Simulation summary

| Crystal | Symmetry | Case | Method | Remark | Result |
|---|---|---|---|---|---|
| wurtzite GaN | P63mc, no. 186 | manganese substitutional on gallium paired with a gallium vacancy, net spin 5 μB at charge 0 and 4 μB at charge -1 | DD-r²SCAN + one-dimensional multiphonon theory with HSE06 coupling | the spin is unsure; the carrier changes its orbital on the way; from an extrapolated curve; such values missed their lab check badly, and real capture can be far faster | direct nonradiative multiphonon electron capture cross section at T = 300 K, initial charge state 0 1.9e-24 cm² |
| Mo(110), with half a layer of O in threefold hollows (2×1) | - | Cl atom (bonded to Ti, and to Mo of the surface) of intact adsorbed TiCl4, coverage 0.89 per nm² | r²SCAN ΔSCF on r²SCAN+rVV10 geometries | its lab check passed, but had no case like this; partly dissociated, with a bond stretched by over 18%; at best metastable, as a reacted form is lower | Cl 2p3/2 core-electron binding energy (CEBE) from EF on a scale anchored to one measured line 198.85 eV |
| monoclinic HfO4Zr | Pc, no. 7 | aluminum substitutional on hafnium paired with a fluorine substitutional on oxygen, polar orthorhombic phase, Hf and Zr in alternate (001) planes, charge 0, on the O site with 2 Hf at 2.04 to 2.13 Å and 1 Zr at 2.17 Å, atom: Al with 5 O at 1.89 to 1.98 Å and 1 F at 1.99 Å, part of the defect | r²SCAN ΔSCF | such values missed their lab check, which had only other elements | Al 2p XPS chemical shift vs. Al on the Hf site (q = -1) 0.32 eV; initial-state Al 2p binding-energy shift with respect to the Al_Hf defect with charge -1 0.24 eV; final-state relaxation contribution to the Al 2p BE shift (reference: Al on the Hf sublattice at charge -1) 0.08 eV |
| dissociative electron capture by gaseous SbOBr to give SbBr⁻ and atomic oxygen | - | - | r²SCAN-D4//ωB97X-D3(BJ) | not checked against measurements | thermochemical threshold Eth(0 K) 2.96 eV |
| shorted Hf0.5Zr0.5O2-based FeCAP (Pca21 phase, (001) orientation) with CoSi2(001) electrodes terminated by silicon | - | 6 cation planes thick, ordered alloy, fluorite-type CoSi2 strained to fit the film, abrupt single-domain model, polarization counted from cubic fluorite | r²SCAN+rVV10 | the same calculation in HSE06 missed its lab check; the electrode is strained by up to 5.1%; the film is so thin that its interfaces distort its middle | n-type Schottky barrier with polarisation pointing away from the interface 1.55 eV; conduction-band offset from the electrode Fermi level (P toward the interface) 1.46 eV; p-type SBH (polarization away from the interface) 3.10 eV; hole injection barrier at the electrode to which the polarization points 3.19 eV |
| OH-terminated a-WO3 (4.1 OH/nm²) as a model for tungsten native oxide | - | reaction O-H* + MoOCl4 → O-MoCl4(OH)*, 1.46 nm² cell, gas at 10 Pa | transition-state theory on HSE06-D3(BJ)//r²SCAN+rVV10 | r2SCAN+rVV10 missed its lab check on sticking probabilities; one patch of a glass that a learned potential made; other bonds change too; the product can fall back, so it assumes a further step that takes 1 s; the saddle may be that of another motion; with estimated vibrations | log10 of the net rate per site in s⁻¹ at 150 °C, ignoring competing reactions -10.6; log10 of the net rate per site in s⁻¹ at 250 °C, ignoring competing reactions -11.2; log10 of the net rate per site in s⁻¹ at 350 °C, ignoring competing reactions -11.7; log10 of the net rate per site in s⁻¹ at 450 °C, ignoring competing reactions -12.1 |
| bare Rh(111) slab | - | intact adsorbed NO, coverage 1.01 per nm² | r²SCAN on r²SCAN+rVV10 geometries | - | adsorbate-modified work function 5.40 eV |
| gas-phase dissociative electron attachment e⁻ + CF3COMe → CF3CO⁻ + CH3 | - | parent molecule: 1,1,1-trifluoroacetone | r²SCAN-D4//ωB97X-D3(BJ) | not checked against measurements | thermochemical threshold Eth(0 K) 2.19 eV |
| amorphous InGaZnO4 generated with a cooling rate of 3 K/ps | - | Zn atom (bonded to 4 O and 1 H; to 5 O without the defect; 1.92 Å from the defect) at interstitial H (charge -1; as H on metal; nearest metals In at 1.9 Å, Zn at 1.9 Å, Zn at 2.5 Å, In at 3.2 Å and In at 3.3 Å) | HSE06 on r²SCAN geometries | such values missed their lab check; a learned potential made the glass; usually not the lowest form at this charge; includes a lasting rearrangement of the glass; the sign means little, as η is near 1 | ⁶⁷Zn quadrupolar coupling constant C_Q 17.2 MHz |
| clean p(2×2)-reconstructed Si0.5Ge0.5(100) surface with asymmetric dimers | - | reaction SiH4 → SiH3* + H*, 1.22 nm² cell | optB88-vdW//r²SCAN+rVV10 | r2SCAN+rVV10 missed its lab check on barriers; a lower path may exist; one random arrangement of the alloy | Ea from the adsorbed state 0.51 eV; transition-state energy relative to the separated reactants 0.13 eV |
| dissociation of adsorbed CpH into adsorbed Cp and H on Ni(111) | - | - | optB88-vdW//rev-vdW-DF2 | the same calculation in rev-vdW-DF2 missed its lab check | forward activation barrier from the adsorbed reactant 0.37 eV; saddle-point energy with respect to the gaseous reactant -1.26 eV |
| bare C54-TiSi2(001) | - | MoOF4 adsorbed, 1.57 nm² cell | transition-state theory on rev-vdW-DF2//r²SCAN+rVV10 | not checked against measurements; a lower, reacted state exists; the slab has a lower form | Arrhenius activation energy Ea,des for desorption of the intact molecule, T = 250 °C 2.37 eV; log10(k_des/s⁻¹) for molecular desorption at 150 °C -11.7; log10(k_des/s⁻¹) for molecular desorption at 250 °C -6.2; log10(k_des/s⁻¹) for molecular desorption at 350 °C -2.6; log10(k_des/s⁻¹) for molecular desorption at 450 °C 0.0 |
| S substituting for Al at the coincidence interface of NiAl(110) with bcc Ta(110) | - | one solute atom per 0.70 nm², matched at 2:3 surface cells, rotated by 0°, Ta strained by 0.1% and 0.1% | RPBE | not checked against measurements; an idealized interface, with no sites tried inside the Ta; the solute relaxes over 1 Å off that site | lowest segregation energy, referenced to a substitutional site in bulk NiAl (negative values favour segregation) -1.55 eV |
| Sn_ad on free-standing ML h-BN | - | - | HSE | such sites, shapes and spins missed their lab check | total magnetic moment (spin only) in charge state +2 0.0 Bohr magnetons; shortest Sn–N interatomic distance at charge +2 2.43 angstrom; Bader charge on Sn (q = +2) 1.37 e; total magnetic moment (spin only) in charge state +1 1 Bohr magnetons; shortest Sn–N interatomic distance at charge +1 2.58 angstrom; Bader charge on Sn (q = +1) 0.76 e |
| β-Si3N4(10-10) with 4.5 NH2 and 4.5 NH per nm² | - | etch step (*N)3Si(NH2) + HF(g) → (*N)3SiF + NH3(g) (HF replacing NH2), 1.32 nm² cell | HSE06-D3(BJ)//r²SCAN+rVV10 | not checked against measurements | adsorption energy E_ads before reaction (negative = exothermic) -0.81 eV; energy of the separated products relative to the separated reactants -0.90 eV; reaction energy from separated reactants to separated products at the most favorable site found -1.01 eV; reaction energy ΔEr (free reactants to adsorbed products, desorption excluded) -1.33 eV; desorption energy E_des of the volatile product 0.43 eV |
| amorphous Al2O3 surface bearing 7.2 OH groups per nm² | - | reaction C4H7O2* + H* → nPrCOOH at a full inhibitor layer of butanoic acid (bound by nPrCOOH + OH* → C4H7O2* + H2O; 4.5 per nm²), 1.11 nm² cell | rev-vdW-DF2//r²SCAN+rVV10 | r2SCAN+rVV10 missed its lab check on layers' densities and losses; one patch of a glass that a learned potential made; other bonds change too; the slab has a lower form | ΔE_rxn to the separated products 2.35 eV; energy required to desorb the gaseous product 1.39 eV |